Trimethylindium adsorbed on a full inhibitor layer of aniline (bound by aniline + OH* → C6H6N* + H2O; 4.2 per nm²), less one molecule per cell, on a-HfO2 with an OH site density of 6.7 sites/nm² (cell footprint 1.19 nm²) was studied in ωB97M-V//r2SCAN+rVV10 (remark: not checked against measurements; one patch of a glass that a learned potential made), where its molecular ΔE_ads (negative for binding) equals -0.88 eV.

Within optB88-vdW//r2SCAN+rVV10, dicobalt hexacarbonyl tert-butylacetylene adsorbed on a full inhibitor layer of butanethiol (bound by BuSH → C4H9S* + ½ H2; 5.7 per nm²), less one molecule per cell, on bare Ru(0001) surface (cell footprint 1.57 nm²) (remark: not checked against measurements) is found to have a molecular ΔE_ads (negative for binding) of -1.01 eV.